Computed values

ScAl3 (Pm-3m), on the lattice of RhAl3
functional: PW91
remark: doubtful
average band velocity magnitude at EF: 8.535 10⁵ m/s

TiAu2Al (Fm-3m)
functional: LDA
remark: doubtful
average band velocity magnitude at EF: 4.269 10⁵ m/s

epsilon-HfH2
functional: GGA-PBEsol
remark: doubtful
average band velocity magnitude at EF: 5.022 10⁵ m/s

monoclinic TiCu2Al (No. 10), fixed NiCu2Al cell
functional: GGA-PBE
remark: doubtful
average band velocity magnitude at EF: 2.706 10⁵ m/s

ZrTe (P-6m2)
functional: GGA-PBE
average band velocity magnitude at EF: 2.611 10⁵ m/s

tetragonal TiAl (No. 141)
functional: LDA
average band velocity magnitude at EF: 2.888 10⁵ m/s

AuAg2Sn (P3m1)
functional: r²SCAN
remark: doubtful
average band velocity magnitude at EF: 12.32 10⁵ m/s

orthorhombic SrSi (No. 63)
functional: GGA-PBE
remark: doubtful
average band velocity magnitude at EF: 3.602 10⁵ m/s

tetragonal IrHg2 (No. 123)
functional: LDA
remark: doubtful
average band velocity magnitude at EF: 7.363 10⁵ m/s

CdIn2 (Fm-3m)
functional: r²SCAN
remark: doubtful
average band velocity magnitude at EF: 13.62 10⁵ m/s

CdSnSe2 (P-4m2), on the lattice of CdZnSe2
functional: WC
average band velocity magnitude at EF: 3.748 10⁵ m/s

HfBr2 (Fm-3m)
functional: AM05
remark: doubtful
average band velocity magnitude at EF: 2.117 10⁵ m/s

RuAgCu2 (P4/mmm)
functional: r²SCAN
remark: doubtful
average band velocity magnitude at EF: 4.740 10⁵ m/s

hcp Mg (No. 194)
functional: WC
remark: doubtful
average band velocity magnitude at EF: 9.364 10⁵ m/s

trigonal InGaNAs (No. 156)
functional: r²SCAN
remark: doubtful
average band velocity magnitude at EF: 3.441 10⁵ m/s

L12 ScGa3, (111) biaxial strain, ε = -0.75%
functional: GGA-PBEsol
remark: doubtful
average band velocity magnitude at EF: 6.126 10⁵ m/s

hcp Zn
functional: GGA-PBEsol
average band velocity magnitude at EF: 13.59 10⁵ m/s
direction-averaged Drude plasma frequency: 9.098 eV
in-plane Drude plasma frequency: 8.084 eV
intraband plasma energy for polarisation parallel to the c axis: 10.84 eV
bulk resistivity × MFP, directional mean: 9.446 10⁻¹⁶ Ω m²
basal-plane ρλ: 11.43 10⁻¹⁶ Ω m²
measured: plasma energy 10.01 eV, plasma energy 10 eV

cubic IrSn2 (No. 225)
functional: PW91
remark: doubtful
average band velocity magnitude at EF: 7.186 10⁵ m/s

hexagonal NiSb (No. 194), fixed NiAs cell
functional: GGA-PBEsol
remark: doubtful
average band velocity magnitude at EF: 8.838 10⁵ m/s

cubic Ag (No. 229)
functional: GGA-PBEsol
average band velocity magnitude at EF: 13.73 10⁵ m/s
total energy with respect to the face-centered cubic phase: 41.68 meV/atom

TaNbN2 (P4/mmm)
functional: LDA
remark: doubtful
average band velocity magnitude at EF: 8.449 10⁵ m/s

L10 PdAu (No. 123)
functional: LDA
average band velocity magnitude at EF: 4.790 10⁵ m/s
G_VRH: 42.39 GPa
E_VRH: 119.1 GPa
elastic stiffness constant C11: 254.5 GPa
elastic stiffness constant C12: 160.0 GPa
elastic stiffness constant C13: 203.6 GPa

LiPt (P-6m2)
functional: PW91
average band velocity magnitude at EF: 8.855 10⁵ m/s
direction-averaged Drude plasma frequency: 6.973 eV
in-plane Drude plasma frequency: 8.181 eV
intraband plasma energy for polarisation parallel to the c axis: 3.469 eV
bulk resistivity × MFP, directional mean: 9.559 10⁻¹⁶ Ω m²
basal-plane ρλ: 7.130 10⁻¹⁶ Ω m²

trigonal NbRe2 (No. 164)
functional: GGA-PBEsol
remark: doubtful
average band velocity magnitude at EF: 6.200 10⁵ m/s

cubic Co2P (No. 225), fixed Ir2P cell
functional: r²SCAN
average band velocity magnitude at EF: 4.089 10⁵ m/s
largest local spin magnetic moment μ_spin: 0.000 μ_B
direction-averaged Drude plasma frequency: 4.749 eV
bulk resistivity × MFP, directional mean: 9.580 10⁻¹⁶ Ω m²

cubic NiCu3 (No. 221)
functional: GGA-PBE
remark: doubtful
average band velocity magnitude at EF: 4.148 10⁵ m/s

cubic Al2Sn (No. 225)
functional: GGA-PBEsol
average band velocity magnitude at EF: 7.998 10⁵ m/s

tetragonal TaGa3 (No. 139)
functional: GGA-PBEsol
remark: doubtful
average band velocity magnitude at EF: 3.750 10⁵ m/s
direction-averaged Drude plasma frequency: 2.637 eV

Ag2Sn (R-3m)
functional: revPBE
remark: doubtful
average band velocity magnitude at EF: 11.28 10⁵ m/s

hcp Cd, (10-10) biaxial strain, ε = -1.5%
functional: RPBE+D3
average band velocity magnitude at EF: 11.90 10⁵ m/s
average in-plane stress (tensile positive): -0.803 GPa

tetragonal TiWAl2 (No. 123), fixed TiCuAl2 cell
functional: GGA-PBE
remark: doubtful
average band velocity magnitude at EF: 3.114 10⁵ m/s

anti-CdI2-type Ta2C, at 9 GPa
functional: rev-vdW-DF2
remark: doubtful
average band velocity magnitude at EF: 4.285 10⁵ m/s